Calculated properties

Ruddlesden-Popper TiSr₂O₄ / TPSS / computed smallest direct gap: 2.296 eV
Ga₂PdF₈ in #12 / hybrid DFT (HSE06) (remark: doubtful: a missing or small moment may come from starting with too little spin, or none) / computed smallest direct gap: 2.846 eV